At the r2SCAN level, LaCu3S3 (space group P-31m) shows a shear elastic modulus of 32.7 GPa, a Young's modulus E of 86.6 GPa, a lateral contraction ratio ν of 0.32, a mass density of 5.37 g/cm³, a bulk modulus under hydrostatic loading of 81.2 GPa and a universal anisotropy index A^U of 1.0. At the r2SCAN level, Sr2Pd5Ga4 (space group Fmmm) shows an imaginary dielectric function ε_2 (interband only) at 0.5 eV of 79, an imaginary dielectric function ε_2 (interband only) at 0.75 eV of 69, an imaginary dielectric function ε_2 (interband only) at 1 eV of 43, an imaginary dielectric function ε_2 (interband only) at 1.25 eV of 24, an imaginary dielectric function ε_2 (interband only) at 1.5 eV of 16 and an imaginary dielectric function ε_2 (interband only) at 2 eV of 12. At the r2SCAN+rVV10 level, C11H9Br3Cu2N2O2 (space group P-1) shows a N 2p PDOS per atom integrated over occupied states of 3.6, a barycentre of the filled part of the N 2p band referenced to the valence band edge E_v of -5.33 eV, a H 1s PDOS per atom integrated over occupied states of 0.7, a barycentre of the filled part of the H 1s band referenced to the valence band edge E_v of -6.25 eV, a Cu 3d PDOS per atom integrated over occupied states of 9.3 and a barycentre of the filled part of the Cu 3d band referenced to the valence band edge E_v of -2.29 eV. According to r2SCAN+U, BaVF6 (space group P-1) has an electron mass 15° off the [10−1] direction of 7.2 mₑ, an electron mass 13° off the [111] direction of 9.2 mₑ and an electron mass 19° off the [1−10] direction of 14 mₑ. According to r2SCAN, Au2NiAl (space group P4/mmm) has an imaginary dielectric function ε_2 (interband only) at 3 eV of 14 and an imaginary dielectric function ε_2 (interband only) at 5 eV of 6.8. At the r2SCAN shifted to the HSE06 gap level, GaTc3O12 (space group R3c) shows a refractive index at 589 nm (E ⊥ c) of 2.02 and a refractive index n in the crystallographic c direction at λ = 589 nm of 1.97. According to r2SCAN, Ta6NbGa (space group Pm-3) has a N(E_F) of 0.66 per eV per atom. According to r2SCAN+rVV10, Cs3AgPb2Br9 (space group P-3m1) has an Ag 4d projected DOS at the Fermi level (states/eV per Ag atom) of 0.70, a Pb 6s projected DOS at the Fermi level (states/eV per Pb atom) of 0.38, a Pb 6p projected DOS at the Fermi level (states/eV per Pb atom) of 0.092 and a Br 4p projected DOS at the Fermi level (states/eV per Br atom) of 0.34.